RaSSrTe (space group R3m, rhombohedral); MS1; volume 37 Å³/atom
Cr3Mn4 (space group I4/mmm); DFT (r2SCAN) (remark: doubtful: a missing or small moment may come from starting with too little spin, or none); energy of formation 0.4 eV/atom
B₂CaLaNi₆Pt₂ (space group P6/mmm, hexagonal); PET-OMat-S (machine-learned potential); energy of formation -0.5 eV/atom
CoInPd₂ (space group P4/mmm, tetragonal); hybrid DFT (HSE06); elastic constant C13 117.0 GPa; elastic constant C33 191.2 GPa; elastic constant C44 71.61 GPa; largest spin moment on one atom 2.004 μB; Poisson's ratio (Hill average) 0.321; longitudinal speed of sound in a polycrystal 4.567 km/s
FeInMn₆O₂ (space group Fm3̄m, cubic); DFT (r2SCAN); energy of formation -0.5 eV/atom
Co₅IrNi (space group Cmmm, orthorhombic); DFT (PBEsol); energy of formation 0.0 eV/atom
C₁₈H₈N₄O₂ (space group C2/m, monoclinic), uniaxial strain ∥ [100]: +2%, transverse dimensions constant; r²SCAN+D3(BJ); energy relative to the unstrained cell 0.315 meV/atom; uniaxial stress, positive in tension 0.523 GPa
AlBGa₃Sb₅ (space group R3m, rhombohedral); hybrid DFT (HSE06); energy of formation 0.0 eV/atom